## LaMgCo (Cmcm)
r2SCAN results
E$_{form}$: -0.02 eV/atom

## In$_{2}$SiTe (I-42d)
r2SCAN results
E$_{form}$: -0.17 eV/atom

## Ca$_{2}$Y$_{2}$TeSe$_{3}$ (R-3m)
r2SCAN results
E$_{form}$: -2.04 eV/atom

## perovskite CaMoO$_{3}$
r2SCAN+U results
E$_{form}$: -2.63 eV/atom
measured: formation enthalpy -299.4 kcal/mol (298 K)

## CaBeGe (P63/mmc)
r2SCAN results
E$_{form}$: -0.51 eV/atom

## zinc silicide (ZnSi$_{2}$) (P6$_{3}$/mmc)
r2SCAN+D4 results
E$_{form}$: 0.30 eV/atom

## Sc-Ta-Mn-Co compound ScTaMn$_{3}$Co (P2$_{1}$3)
r2SCAN results
E$_{form}$: -0.10 eV/atom

## CuGaGe2N4 (I-4)
r2SCAN+rVV10 results
E$_{form}$: -0.26 eV/atom

## Sc$_{5}$Pt$_{2}$Au$_{3}$Sn$_{3}$Bi$_{2}$ (Imm2)
HSE06 results
E$_{form}$: -0.95 eV/atom

## Li-Ba-Bi compound LiBa$_{2}$Bi (Fm-3m)
r2SCAN+rVV10 results
E$_{form}$: -0.66 eV/atom

## NaLiYScSeS$_{3}$ (R-3m)
r2SCAN results
E$_{form}$: -2.02 eV/atom

## Mg-Cd compound MgCd$_{3}$ (Pm-3m)
r2SCAN results
E$_{form}$: -0.05 eV/atom
measured: MgCd3 (P63/mmc): formation enthalpy -20.8 kJ/mol, or -0.0538 eV/atom (298 K)

## sodium rhodium sulfide (NaRhS$_{2}$) (R-3m)
r2SCAN results
E$_{form}$: -0.93 eV/atom

## lanthanum cadmium zinc phosphide (LaCd$_{2}$ZnP$_{3}$) (Cmcm)
r2SCAN+rVV10 results
E$_{form}$: -0.69 eV/atom

## SnBaTl<sub>2</sub>Se<sub>4</sub> (P-42<sub>1</sub>c)
r2SCAN+rVV10 results
E$_{form}$: -0.97 eV/atom

## LiBaC12 (P6/mmm)
r2SCAN results
E$_{form}$: -0.09 eV/atom